First-principles data

1. HfZr2TiN4 in P3m1, no. 156, (11-20)-oriented surface, slab thickness = 6.2 Å: HSE06 workfunction 3.76 eV
2. CuInSn2 in P4/mmm, no. 123, (110)-oriented surface, slab thickness = 9.1 Å: HSEsol workfunction 4.07 eV
3. Nb8V2Mo, (100) film, about 8 Å thick (on the ordered crystal's own axes), with Ti for the outermost V: optB88-vdW workfunction 3.76 eV
4. rutile-type ruthenia, (100)-oriented surface, slab thickness = 4.5 Å: PBEsol workfunction 5.42 eV [expt.: RuO2 (P42/mnm): work function 5.1 eV]
5. NaFeGe2O6 in C2/c, (001) surface, 7.9 Å film: PBEsol (remark: not the ground state) workfunction 6.13 eV
6. Ti2RuAl3 in P6_3/mmc, no. 194, (10-10)-oriented surface, slab thickness = 13.2 Å: vdW-DF3-opt2 workfunction 4.13 eV
7. Ti4Mo3, slab cut parallel to the (10-11) plane, ~11 Å thick ({433} of the parent cubic lattice), outermost Ti replaced by Ta: HSE06 workfunction 3.38 eV
8. Y6Rh5Pd in Cmmm, no. 65, (010)-oriented surface, slab thickness = 14.4 Å: vdW-DF3-opt2 workfunction 3.71 eV
9. MoPd2Ge3 in Pmc2_1, no. 26, (010)-oriented surface, slab thickness = 9.3 Å: HSE12s workfunction 4.22 eV
10. HfAu4Ga, slab cut parallel to the (100) plane, t_film ≈ 7 Å, surface ∥ parent {110}_tet, Pd replacing the outermost Au: LDA workfunction 4.50 eV
11. ZrNi2Si in P6_3/mmc, no. 194, (10-10)-oriented surface, slab thickness = 6.8 Å: r²SCAN+rVV10 workfunction 3.78 eV
12. FePtNi, slab cut parallel to the (100) plane, around 8 Å in thickness, indices relative to the ordered structure's axes, outermost Fe exchanged for Mn: PBEsol workfunction 5.02 eV
13. Sc2Ni6Si in P-3m1, no. 164, (0001)-oriented surface, slab thickness = 21.2 Å: SG4 workfunction 4.56 eV
14. NbGeAs in P4/nmm, no. 129, (100)-oriented surface, slab thickness = 5.3 Å: PBEsol workfunction 4.57 eV
15. CoPtNi2Al4 in P4mm, no. 99, (110)-oriented surface, slab thickness = 4.1 Å: r2SCAN workfunction 4.81 eV
16. PtCu in Pmc2_1, no. 26, (110)-oriented surface, slab thickness = 11.4 Å: PBEsol workfunction 5.14 eV
17. Ca2Pd2Bi, slab cut parallel to the (100) plane, around 8 Å in thickness, indices relative to the ordered structure's axes, outermost Ca exchanged for Sr: HSE06 workfunction 2.36 eV
18. Au4Ag5In in C2/m, no. 12, (100)-oriented surface, slab thickness = 14.5 Å: r2SCAN (remark: doubtful: the k-mesh, or the interpolation on it, may be too coarse) workfunction 4.43 eV
19. Pd5Sn, (110) film, about 9 Å thick ({111} on the underlying cubic axes): r2SCAN workfunction 4.95 eV
20. BaPd2P4 in I4/mmm, (100) surface, 6.8 Å film: r²SCAN+rVV10 (remark: doubtful) workfunction 4.02 eV
21. L10 FeNi in P4/mmm, no. 123, (110)-oriented surface, slab thickness = 3.5 Å: r2SCAN workfunction 4.57 eV
22. L11-ordered AuCu, (10-10)-oriented surface, slab thickness = 12.2 Å: HSE06 workfunction 4.74 eV
23. ScPd2Cu in I4/mmm, (100) surface, 10.1 Å film: BEEF-vdW workfunction 4.06 eV
24. HfZr2Cu in P4/mmm, no. 123, (110)-oriented surface, slab thickness = 6.7 Å: r²SCAN+D3(BJ)-ATM+SOC workfunction 3.84 eV